Computed values

- SrCaPt2Ga [Imm2]: DFT (PBEsol) elastic Debye temperature 239.6 K
- V5Co [Cmmm]: DFT (PBEsol) elastic Debye temperature 437.9 K
- Cs4CuBr3 [Cmmm]: BLYP+SOC elastic Debye temperature 102.6 K
- CaPbCl4 [P4/mmm]: optB88-vdW elastic Debye temperature 186.9 K
- BaSr3ZnAu [Pmm2]: MACE-MPA-0 (machine-learned potential) elastic Debye temperature 123.9 K
- BeZn4S5 [I-4m2]: BEEF-vdW elastic Debye temperature 392.4 K
- Mg2PAt [I-42d]: DFT (PBEsol) elastic Debye temperature 171.4 K
- RbKTl2Br4 [P2/m]: DFT (PBEsol) elastic Debye temperature 123.7 K
- Cd3Zn2S3Se2 [R3m]: DFT (PBEsol) elastic Debye temperature 237.3 K
- NaBeP [P-6m2]: DFT (PBEsol) elastic Debye temperature 529.8 K
- TaCu2Al [P4/mmm]: r2SCAN meta-GGA elastic Debye temperature 378.7 K
- Hf4C3N [Cmmm]: DFT (PBEsol) elastic Debye temperature 563.7 K
- TaAgPtPd [I-4m2]: DFT (PBEsol) elastic Debye temperature 283.1 K
- HfZr2NiRu2 [I4mm]: SevenNet-l3i5 (machine-learned potential) elastic Debye temperature 235.8 K
- Cd3HgS2Se2 [R3m]: HISS elastic Debye temperature 199.3 K
- TaZrC2 [Pmmn]: DFT (PBEsol) elastic Debye temperature 636.9 K
- MgGa2Ge [P4/mmm]: r2SCAN meta-GGA (remark: doubtful: it relaxed to a cell whose proportions differ from the given one's by over 8%) elastic Debye temperature 194.0 K
- Zr3HfCN3 [Amm2]: DFT (PBEsol) elastic Debye temperature 638.6 K
- Rb2TeS2F4 [C2/m]: DFT (PBEsol) elastic Debye temperature 128.5 K
- CsRbLi4Bi2 [Pmm2]: DFT (PBEsol) elastic Debye temperature 156.5 K
- RbTl2InBr4 [P2/m]: DFT (PBEsol) elastic Debye temperature 115.7 K
- CaLa2ZrO6 [R-3]: SG4 elastic Debye temperature 425.0 K
- KMgAgTe2 [I-4m2]: DFT (PBEsol) elastic Debye temperature 147.3 K
- MgAsO3 [R-3]: DFT (PBEsol) elastic Debye temperature 666.1 K
- WMnCoGa [I4/mmm]: MACE-MPA-0 (machine-learned potential) elastic Debye temperature 296.1 K
- Sc2NbZn [P4/mmm]: DFT (PBEsol) elastic Debye temperature 353.5 K
- Tl2Se5 [I4/m]: DFT (PBEsol) elastic Debye temperature 144.8 K
- Ti2NbAl5 [Pmm2]: DFT (PBEsol) elastic Debye temperature 581.5 K
- CdInGaSiO6 [R3]: DFT (PBEsol) elastic Debye temperature 494.8 K
- Si3CO8 [C2]: DFT (PBEsol) elastic Debye temperature 461.8 K
- Cs2KInI4 [P2/m]: DFT (PBEsol) elastic Debye temperature 104.8 K
- TaVWSi6 [Fmm2]: DFT (PBEsol) elastic Debye temperature 622.3 K